CaAl2Si2-type BaCd2As2, p-type carriers by r2SCAN + SOC (remark: The undoped crystal's own electrons and holes change the coefficient by 10 μV/K or more up to 10¹⁹ per cm³ at 900 K, and the second set's often at heavier doping and lower temperature too. Those values hang on the gap, and on giving electrons and holes the same relaxation time. r2SCAN usually makes a gap too narrow. HSE06 gives these bands a gap of 0.88 eV) → Seebeck coefficient at 600 K and a carrier concentration of 1e+18 cm⁻³ 522 μV/K, Seebeck coefficient at 600 K and a carrier concentration of 1e+19 cm⁻³ 335 μV/K, Seebeck coefficient at 600 K and a carrier concentration of 1e+20 cm⁻³ 172 μV/K, Seebeck coefficient at 600 K and a carrier concentration of 1e+21 cm⁻³ 75 μV/K